We ran DFT (LDA) on a freestanding sheet of Ga2S3 (gallium(III) sulfide) (Cmc21) (N = 2 layers) and found that its ionization potential is 6.77 eV.
We ran DFT-PBEsol on the ScCuSSe (110) surface (C2/m) (10.7 Å slab) and found that its ionization potential is 5.26 eV.
We ran DFT-HSE06 on a (100) slab of CsAgBr2 (about 10 Å thick, with gold in place of the outermost silver) and found that its ionization potential is 6.39 eV.
We ran DFT-PBEsol on the Rb2MoO2S2 (001) surface (C2/c) (4.2 Å slab) and found that its ionization potential is 5.56 eV.